Simulation summary

Formula & Case & Theory & Remark & Isotropic hyperfine coupling constant of ¹⁷⁷Hf [MHz] & ¹⁷⁷Hf anisotropic hyperfine parameter b (A∥ = a + 2b) [MHz] \\
\hline
ferroelectric orthorhombic hafnium(IV) oxide & La$_{\mathrm{Hf}}$, charge +1, spin 1, about C1 symmetry, nucleus: Hf with 7 O at 2.03 to 2.26 Å, 8.28 Å from the atom with the most spin & r2SCAN on HSE06 geometries & a lower, rearranged state exists; the defect's images may have set the spin's place; the electron may be partly the host's own; the isotropic part lacks core polarization & 4.80 & 2.56 \\